* aqueous conversion of [Y(OH)(H2O)7]²⁺ (dodecahedral, singlet) to [Y(OH)(H2O)6]²⁺ (pentagonal bipyramidal, singlet), stoichiometry completed with H₂O(l): r²SCAN-D4/SMD//B3LYP-D4 with no outer waters (remark: not checked against measurements) standard free energy change ΔG° at 25 °C 7.3 kJ/mol
* aqueous conversion of [Zn(C5H7O2)(OH)(H2O)3] (octahedral, singlet, ligand bound by 2 carbonyl O) to [Zn(C5H7O2)(OH)(H2O)2] (trigonal bipyramidal, singlet, ligand bound by 2 carbonyl O), balanced by liquid water; ligand, in any protonation state: acetylacetonate: r²SCAN-D4/SMD//B3LYP-D4 with no outer waters (remark: not checked against measurements) standard free energy change ΔG° at 25 °C -2.2 kJ/mol
* aqueous conversion of [In(OH)(H2O)5]²⁺ (octahedral, singlet) to [In(OH)(H2O)6]²⁺ (pentagonal bipyramidal, singlet), stoichiometry completed with H₂O(l): ωB97M-V/SMD//B3LYP-D4 with no outer waters (remark: not checked against measurements) standard free energy change ΔG° at 25 °C 15.3 kJ/mol
* the aqueous conversion of [AlF5(H2O)]²⁻ (octahedral, singlet) to [AlF5]²⁻ (trigonal bipyramidal, singlet), balanced by liquid water: r²SCAN-D4/SMD//B3LYP-D4 with no outer waters (remark: not checked against measurements) standard free energy change ΔG° at 25 °C -14.9 kJ/mol